Task: estimate the r2SCANh result for ReAlSn [I4mm].
Answer: calculated smallest direct gap 1.549 eV

Q: What does PET-MAD-S 1.6 (machine-learned potential) give for Tl2MgGeS4 [I-42m]?
A: The volume is 24.6 Å³ per atom.

Task: estimate the rVV10 result for YHBr2 [P6_3/mmc, #194] (+2.4% biaxial strain in the (0001) plane).
Answer: lowest optical phonon at the zone centre (negative if imaginary) 21.43 cm⁻¹

Q: What does AK13 give for Hf2ZrPbO8 [I-4, #82]?
A: The mean electronic relative permittivity is 5.217, the long-wavelength refractive index (mean over directions) is 2.284 and the birefringence (extraordinary less ordinary index) is -0.147.

Q: What does PET-MAD-S 1.6 (machine-learned potential) give for KSrI3 [Cmcm, #63] (at 8 GPa)?
A: The volume is 32.1 Å³ per atom.

Q: What does evGW0@r2SCAN give for Sr2SnS3Se [Ama2, #40]?
A: The calculated band gap is 3.96 eV.

Task: estimate the PET-OMAD-S (machine-learned potential) result for Ir2PdZn4 [I4/mmm, #139].
Answer: elastic constant C44 105.2 GPa, Poisson's ratio (Hill average) 0.305, longitudinal speed of sound in a polycrystal 4.660 km/s, transverse speed of sound in a polycrystal 2.469 km/s and elastic Debye temperature 334.5 K

Task: estimate the r2SCAN result for Mg3PtSi3Ge2 [P-62m].
Answer: calculated band gap 0.00 eV

Task: estimate the AM05 result for TiZnIn2 [P4/mmm] (on the lattice of ScZnIn2).
Answer: density of states within about 0.2 eV of the Fermi level 0.403 states/eV per atom

Task: estimate the PBEsol result for B5N2P2As [I-4m2, #119].
Answer: shear modulus (Hill average) 178.4 GPa, Young's modulus (Hill average) 414.9 GPa, elastic constant C11 446.7 GPa, elastic constant C12 47.87 GPa, elastic constant C13 106.7 GPa and elastic constant C33 431.5 GPa

Q: What does HISS give for scheelite CaWO4 (+3.38% shear strain between [110] and [001])?
A: The calculated band gap is 6.70 eV.

Task: estimate the r2SCAN result for RhCuAl4 [P4/mcc, #124].
Answer: volume 15.3 Å³ per atom

Q: What does rVV10 give for TiSTe [P-6m2, #187] (at 4.5 GPa)?
A: The lowest optical phonon at the zone centre (negative if imaginary) is 27.16 cm⁻¹.

Q: What does r2SCAN+rVV10 give for RhCu2Zn3 [P4/mmm, #123]?
A: The calculated band gap is 0.00 eV.

Task: estimate the BLYP+U result for IrAsO4 [I4_1md, #109].
Answer: magnetic moment 0.04 μB per atom

Task: estimate the PBEsol result for BeZnGe2N4 [I-4] (remark: without LO-TO splitting).
Answer: highest zone-center phonon 746 cm⁻¹